First-principles data

Q: What does r2SCAN meta-GGA give for Ba2Cu2TeSeF2 (space group P4mm)?
A: The formation energy from the elements is -2.19 eV/atom.

Q: What does HSE06 hybrid DFT give for C14H14Cu2I2N4 (space group P-1)?
A: The theoretical energy band gap is 2.31 eV.

Q: What does r2SCAN meta-GGA give for Rh6Ga2B (space group Fm-3m)?
A: The C_abs/V of a small sphere in water (400–700 nm) is 14 μm²/μm³ and the C_abs/V of a small sphere in water (700–1350 nm) is 4.5 μm²/μm³.

Task: estimate the r2SCAN meta-GGA result for SrY2Pt9 (space group R-3m).
Answer: reflectivity for light of wavelength 450 nm 55 %, reflectivity for light of wavelength 550 nm 60 %, reflectivity for light of wavelength 633 nm 63 % and reflectivity for light of wavelength 650 nm 62 %

Q: What does r2SCAN meta-GGA give for Sr2GaPaO6 (space group P21/c)?
A: The formation energy from the elements is -3.18 eV/atom.

Q: What does r2SCAN+rVV10 shifted to the HSE06 gap give for SrLaAgSe3 (space group Pnma)?
A: The a-axis refractive index at 589 nm is 2.74, the refractive index nb at 589 nm is 2.81 and the c-axis refractive index at 589 nm is 2.77.

Task: estimate the HSE06 hybrid DFT result for CaZnGeO4 (space group Cmcm).
Answer: theoretical min. direct gap 4.23 eV and theoretical band gap in the presence of spin-orbit coupling 4.23 eV

Q: What does r2SCAN meta-GGA give for CaPd2GaSi (space group P4/nmm)?
A: The mean Bader charge on calcium atoms is 1.44 e, the mean Bader charge on palladium atoms is -0.99 e, the mean Bader charge on gallium atoms is 0.20 e and the mean Bader charge on silicon atoms is 0.35 e.

Q: What does r2SCAN meta-GGA give for BaPdIn (space group P213)?
A: The shear modulus G is 7.2 GPa, the elastic modulus is 20.4 GPa, the Poisson's ratio ν is 0.42, the crystallographic density Dx is 6.31 g/cm3, the bulk modulus under hydrostatic loading is 40.4 GPa and the universal anisotropy index A^U is 0.04.

Q: What does r2SCAN meta-GGA give for TaAgAu4 (space group P4/mmm)?
A: The ρ × λ (worst axis) is 18.3 ×10⁻¹⁶ Ω m².

Task: estimate the r2SCAN meta-GGA result for Hf2MoB2 (space group P4/mbm).
Answer: DOS at the Fermi level (SOC included) 0.46 per eV per atom

Q: What does r2SCAN+rVV10 shifted to the HSE06 gap give for BeBr2·H2O (space group Cmc21)?
A: The direct optical absorption onset E_onset at 1 μm⁻¹ is 6.08 eV, the theoretical absorption onset energy minus bandgap is 0.48 eV, the direct optical absorption onset E_onset at 10 μm⁻¹ is 6.66 eV, the absorption coefficient at 589 nm from direct transitions is 0.00 per μm and the maximum theoretical PV efficiency for a 0.5-micrometer-thick absorber (direct absorption only) is 0.0 %.

Q: What does r2SCAN meta-GGA give for CsNaRe2O8 (space group P-3m1)?
A: The E_hull is 14 meV/atom, the cohesive energy is 5.30 eV/atom, the crystallographic density Dx is 4.28 g/cm3 and the formation energy per atom including spin-orbit coupling is -1.994 eV/atom.

Task: estimate the r2SCAN meta-GGA result for ordered Ta0.5Nb0.5Au2 (space group Cmmm).
Answer: magnitude of CQ(Nb) 43.6 MHz and highest ν_NQR(Nb) 7.27 MHz

Task: estimate the r2SCAN meta-GGA result for TaMn4Ga (space group F-43m).
Answer: V/N 13.3 Å³/atom

Task: estimate the r2SCAN meta-GGA result for Eu2O2(CO3) (space group Cmcm).
Answer: effective density of states in the valence band at room temperature 1e+20 per cm³, energy offset ΔE to the next same-spin valence band 0.00 eV and absolute energy difference between the majority- and minority-spin VBMs 0.78 eV